InSn3 [P6_3/mmc], (0001) face, 8.2 Å film / DFT (r2SCAN) / work function: 3.8 eV
LaIrRhAs2 [P4/nmm], (100) surface, 4.3 Å film / DFT (r2SCAN) / work function: 3.7 eV
iridium monoboride [P-6m2], (11-20) face, 4.5 Å film / DFT (PBEsol) / work function: 5.5 eV
Au5Ag [P-62m], (10-10) face, 17.2 Å film / DFT (r2SCAN) / work function: 5.0 eV
Ca3Pt4Ga2 [C2/m], (110) face, 7.8 Å film / vdW-DF-cx / work function: 3.0 eV
LaCoNiAs2 [I-4m2], (100) face, 8.1 Å film / DFT (r2SCAN) (remark: doubtful) / work function: 4.0 eV
Au8Ag, (110)-oriented film, about 12 Å thick ({100} on the underlying cubic axes), with Pt for the outermost Au / DFT (r2SCAN) / work function: 5.8 eV
SrCaRhGa [R3m], (11-20) face, 6.4 Å film / DFT (r2SCAN) / work function: 3.0 eV
Ti4Ru5Si [P4/mmm], (110) surface, 8.6 Å film / hybrid DFT (HSE06) / work function: 4.7 eV
Ba3Al2Ge2 [Immm], (100) face, 6.5 Å film / DFT (PBEsol) / work function: 2.6 eV
Y3Ag2Al [P4/mmm], (110) face, 10.1 Å film / DFT (LDA) / work function: 3.6 eV
PdAu2Sn6, (100) film, about 10 Å thick (on the ordered crystal's own axes), with Ge for the outermost Sn / DFT (PBEsol) / work function: 4.6 eV
Nb3Rh [Fm-3m], (110) face, 9.0 Å film / DFT (PBEsol) / work function: 4.6 eV
InSnSb [R3m], (11-20) face, 6.3 Å film / mBEEF / work function: 4.2 eV
L12 Ni3Ge [Pm-3m], (311) face, 5.3 Å film / BEEF-vdW / work function: 4.8 eV
Ru3Co2Cu [Amm2], (010) face, 3.9 Å film / DFT (PBEsol) / work function: 4.5 eV
In2S2Se, neutral vacant S site (VS) in a sheet, 35-atom cell / DFT (PBEsol) (remark: doubtful) / work function: 5.2 eV
Sr3Ti2O6 [I4/mmm], (101) face, 7.6 Å film / hybrid DFT (HSE06) / work function: 2.0 eV
epsilon-FeSi-type nickel monosilicide, (001) face, 8.9 Å film / DFT (PBEsol) / work function: 4.8 eV [expt.: NiSi (Pnma): work function 4.82 eV]
IrAg2Zn8 [Immm], (001) face, 17.0 Å film / hybrid DFT (HSE06) / work function: 3.9 eV
Ca2Cu3, (10-10)-oriented film, about 11 Å thick, with Li for the outermost Ca / DFT (r2SCAN) / work function: 3.5 eV
YNi2In [R-3m], (11-20) face, 6.6 Å film / DFT (r2SCAN) / work function: 3.9 eV
Ta4Nb4Mo [I4/mmm], (110) face, 13.8 Å film / hybrid DFT (HSE06) / work function: 4.8 eV
TaCuGe [Pnma], (001) face, 11.1 Å film / HSE12s+SOC / work function: 4.3 eV
Y3Co2Zn [P4/mmm], (110) surface, 4.7 Å film / PBEsol+SOC / work function: 2.9 eV
Ge2Te3 [R-3m], (11-20) face, 6.1 Å film / WC / work function: 4.9 eV
Sc5Co2 [C2/c], (001) surface, 9.5 Å film / DFT (r2SCAN) / work function: 3.3 eV
La3P2S [P-3m1], (11-20) face, 4.2 Å film / r2SCAN+SOC / work function: 2.3 eV
Ta4Ir5Zn [P4/mmm], (110) face, 8.1 Å film / hybrid DFT (HSE06) / work function: 4.6 eV
CaRu2CP [Cmcm], (100) face, 7.5 Å film / mBEEF / work function: 4.0 eV
BaMgGa3, (100) film, about 14 Å thick / HISS / work function: 3.5 eV
Ta5W4Ru [P4/mmm], (110) surface, 6.8 Å film / r2SCAN+SOC / work function: 4.8 eV